First-principles data

KBiCdBr6 [P-31c] was studied in r²SCAN+rVV10, where its calculated least direct gap equals 4.04 eV and its calculated band gap with spin-orbit coupling equals 2.88 eV.
Within HSE06 hybrid DFT, orthorhombic NbBr2Cl2 [No. 71] is found to have a calculated least direct gap of 2.04 eV and a calculated band gap with spin-orbit coupling of 2.01 eV.
Within HSE06 hybrid DFT, monoclinic Cs2CeAs2O6 [No. 12] is found to have a calculated least direct gap of 2.51 eV and a calculated band gap with spin-orbit coupling of 2.43 eV.
monoclinic TlUCl6 [No. 12] was studied in HSE06 hybrid DFT, where its calculated least direct gap equals 3.65 eV.
Within HSE06 hybrid DFT, triclinic Li2Ca4Si4O13 [No. 2] is found to have a calculated least direct gap of 6.30 eV and a calculated band gap with spin-orbit coupling of 6.28 eV.
tetragonal RaPbBr4 [No. 123] was studied in HSE06 hybrid DFT, where its calculated least direct gap equals 3.68 eV, its calculated band gap with spin-orbit coupling equals 3.07 eV and its calculated least direct gap with spin-orbit coupling equals 3.07 eV.
Within HSE06 hybrid DFT, Sm2PdO4 [Cmce] (remark: 4f levels left out) is found to have a calculated least direct gap of 1.77 eV.
Within HSE06 hybrid DFT, rhombohedral BaAgSb [No. 160] is found to have a calculated least direct gap of 0.96 eV, a calculated band gap with spin-orbit coupling of 0.26 eV and a calculated least direct gap with spin-orbit coupling of 0.81 eV.
triclinic CsAg2MnCl6 [No. 2] was studied in HSE06 hybrid DFT, where its calculated least direct gap equals 0.09 eV.
CsCu2PuCl8 [P-3m1] was studied in HSE06 hybrid DFT, where its calculated least direct gap equals 0.59 eV.
Within HSE06 hybrid DFT, monoclinic KPu(PO4)2 [No. 12] is found to have a calculated least direct gap of 2.19 eV.
orthorhombic BaSrMgAsP [No. 36] was studied in HSE06 hybrid DFT, where its calculated least direct gap equals 1.79 eV and its calculated band gap with spin-orbit coupling equals 1.54 eV.
SrSe2F10 [C2/c] was studied in HSE06 hybrid DFT, where its calculated least direct gap equals 6.54 eV and its calculated band gap with spin-orbit coupling equals 6.40 eV.
Within HSE06 hybrid DFT, C2H10Li2N2O8S2 [C2/c] is found to have a calculated least direct gap of 7.88 eV and a calculated band gap with spin-orbit coupling of 7.81 eV.
Within r2SCAN meta-GGA, rhombohedral LiAc2TaS6 [No. 148] is found to have a calculated least direct gap of 1.31 eV and a calculated band gap with spin-orbit coupling of 1.18 eV.
orthorhombic B2Cl4 (tetrachlorodiborane(4)) [No. 61] was studied in HSE06 hybrid DFT, where its calculated least direct gap equals 4.00 eV and its calculated band gap with spin-orbit coupling equals 4.00 eV.
C18H20CuN2O10S2 [P-1] was studied in r²SCAN+rVV10, where its calculated least direct gap equals 2.01 eV.
monoclinic NdTbCl3 [No. 12] was studied in HSE06 hybrid DFT (remark: 4f levels left out), where its calculated least direct gap equals 1.20 eV.
Within r²SCAN+rVV10, BaNpSe3 [Pnma] is found to have a calculated least direct gap of 1.02 eV.
Within r2SCAN meta-GGA, RbCoC4O4 [C2/c] is found to have a calculated least direct gap of 4.20 eV.
triclinic Zr4O5N2 [No. 1] was studied in HSE06 hybrid DFT, where its calculated least direct gap equals 3.61 eV and its calculated band gap with spin-orbit coupling equals 3.40 eV.
orthorhombic zinc germanium dinitride [No. 33] was studied in HSE06 hybrid DFT, where its calculated least direct gap equals 3.25 eV and its calculated band gap with spin-orbit coupling equals 3.25 eV. Measurements on it find a band gap of 3.3 eV (orthorhombic, direct) and a band gap of 3.4 eV (direct).
Within HSE06 hybrid DFT, barentsite (Na7Al(CO3)2(HCO3)2F4) is found to have a calculated least direct gap of 7.04 eV and a calculated band gap with spin-orbit coupling of 7.01 eV.
Within HSE06 hybrid DFT, rhombohedral Na3EuBr6 [No. 146] is found to have a calculated least direct gap of 1.56 eV.